Simulation summary

When TiAl2BaO6 (R-3, #148) is calculated with PBEsol, the calculated minimum direct energy gap is 3.295 eV.

We ran PBEsol on Al3Zn2NiY3 (P-62m, #189) (-2% uniaxial strain along [0001]) and found that its DOS within ~0.2 eV of EF is 0.649 states/eV per atom, its strain-induced change in total energy is 0.757 meV atom⁻¹ and its uniaxial stress (tension positive) is -0.559 GPa.

We ran r2SCAN on Ag3Ge (Pmmn, #59) and found that its calculated band gap is 0.0 eV.

We ran r2SCAN on V2Ti2C3N (R-3m, #166) and found that its density ρ is 5.509 g cm⁻³, its ⟨dNN⟩ is 2.099 Å, its cell length a is 2.980 Å, its cell length c is 29.12 Å and its average V-site bond length (6 nearest neighbors) is 2.088 Å.

We ran PBEsol on RuSn2TiBa4O12 (R-3m, #166) and found that its hole effective mass (harmonic mean over directions) is 2.624 m0 and its maximum site-projected spin moment is 1.362 μB.

We ran r2SCAN on Zn4CdO5 (I4/mmm, #139) and found that its hole effective mass (harmonic mean over directions) is 0.698 m0.

We ran PBEsol on Zr2Ti2O (P4/mmm, #123) (on the lattice of Hf2Zr2O) and found that its c33 is 108.3 GPa, its c44 is 67.97 GPa, its Poisson's ratio (Voigt–Reuss–Hill average) is 0.251, its vL (polycrystal) is 5.594 km s⁻¹, its transverse wave speed cT in a polycrystalline solid is 3.227 km s⁻¹ and its ΘD (elastic) is 407.9 K.

We ran HSE06 on PbCuSr (P63/mmc, #194) (remark: doubtful: it relaxed to a cell whose proportions differ from the given one's by over 8%) and found that its E_form is -0.3 eV atom⁻¹.

We ran rev-vdW-DF2 on NbTaS4 (P2/m, #10) and found that its E_form is -1.2 eV atom⁻¹.

In experiments on unstrained PbO (α-PbO litharge, tetragonal, P4/nmm), the band gap is 1.92 eV. When PbO (Cmc21) (on the lattice of SnO) is calculated with HSE06, the calculated band gap is 2.4 eV.

When ScSrBaSbO6 (R3, #146) is calculated with DD-r2SCANH, the calculated minimum direct energy gap is 6.580 eV.

When Ga2In3Sb4As (I-4m2, #119) is calculated with MGGAC, the me* is 0.07 m0.

We ran HSE06 on Ga2AuBa (Cmcm, #63) (remark: without LO-TO splitting) and found that its highest-frequency Γ mode without LO–TO splitting is 172 cm⁻¹.

We ran MACE-MPA-0 (machine-learned potential) on Al2NiCo3 (Cm, #8) and found that its bulk modulus is 162 GPa.

We ran LDA (VWN) on manganese aluminum (MnAl) (Pm-3m, #221) (+2.4% biaxial strain in the (001) plane, other dimensions held) and found that its net magnetization is 0.9 μB per atom.

We ran HSE06+D3 on chlorine azide (N3Cl) (Cmc21, #36) and found that its calculated minimum direct energy gap is 3.928 eV.

We ran r2SCAN+D3(BJ) on C20H28I2O4 (P21/c, #14) and found that its E_form is -0.2 eV atom⁻¹.

When SnPbMgTe3 (P3m1, #156) (-1.5% uniaxial strain along [0001]) is calculated with LDA, the strain-induced change in total energy is 0.991 meV atom⁻¹ and the uniaxial stress (tension positive) is -0.625 GPa.

We ran PBEsol on VC (P-6m2) and found that its vL (polycrystal) is 9.213 km s⁻¹, its transverse wave speed cT in a polycrystalline solid is 5.106 km s⁻¹ and its ΘD (elastic) is 813.1 K.

When GaCu2PdSc4 (R-3m, #166) (+1% biaxial strain in the (11-20) plane) is calculated with PBEsol, the DOS within ~0.2 eV of EF is 0.749 states/eV per atom, the strain-induced change in total energy is 1.721 meV atom⁻¹ and the mean in-plane stress σ∥ (positive = tensile) is 1.703 GPa.

We ran PET-OMat-S (machine-learned potential) on Au3AgSn3 (Cm) and found that its E_form is -0.1 eV atom⁻¹.

We ran HSE06 on TiAl2MnO6 (R3, #146) (remark: not the ground state) and found that its density ρ is 4.428 g cm⁻³, its ⟨dNN⟩ is 1.898 Å, its cell length a is 4.969 Å, its cell length c is 13.30 Å and its average Ti-site bond length (6 nearest neighbors) is 1.966 Å.

We ran PET-OMat-S+D3(BJ) (machine-learned potential) on In2TeS4 (C2/m, #12) and found that its GH is 10.38 GPa, its Young's modulus E in the Hill approximation is 26.28 GPa and its Poisson's ratio (Voigt–Reuss–Hill average) is 0.266.

We ran r2SCAN on MgTaCu4 (F-43m) (+1.5% biaxial strain in the (001) plane, other dimensions held) and found that its calculated band gap is 0.0 eV.

When FeMnSb2O8 (Cmmm) is calculated with PBEsol+DMFT, the largest screened d-shell local moment in the paramagnetic phase is 4.733 μB and the max. instantaneous d moment is 4.759 μB.

We ran r2SCAN on HfIn2MgN4 (P2/m, #10) and found that its average In-site bond length (6 nearest neighbors) is 2.323 Å.

We ran LDA on bismuth bromide (BiBr3) (R-3, #148) and found that its bulk modulus is 13 GPa.

When VTi2C2 (P63/mmc) (on the lattice of HfTi2C2) is calculated with LDA, the calculated band gap is 0.0 eV.

We ran PBEsol on InAl3As2P2 (P3m1) (-1% uniaxial strain along [11-20]) and found that its me* is 0.36 m0.

We ran r2SCAN on HfPd4Sn3 (R-3m) (remark: doubtful: two programs disagree under PBEsol) and found that its refractive index at a wavelength of 193 nm is 1.390.

We ran LDA on Ag2AuSb4 (C2/m) and found that its calculated band gap is 0.0 eV.

We ran HSE06 on molybdenum dioxide (MoO2) (Fm-3m, #225) and found that its maximum site-projected spin moment is 1.846 μB.